Calculated properties

G0W0@ωB97X-D3(BJ)//ωB97X-D3(BJ) gives gaseous Si(tBu)Cl2 (name: (tert-butyl)dichlorosilicon) (remark: not checked against measurements) a negative of the energy of occupied level 19 relative to vacuum, counted from the highest, degenerate levels grouped of 25.5 eV and a negative of the energy of occupied level 20 relative to vacuum, counted from the highest, degenerate levels grouped of 25.9 eV.

G0W0@ωB97X-D3(BJ)//ωB97X-D3(BJ) gives gaseous ZrPhCl3 (name: trichloro(phenyl)zirconium) (remark: not checked against measurements) a negative of the energy of occupied level 19 relative to vacuum, counted from the highest, degenerate levels grouped of 38.2 eV.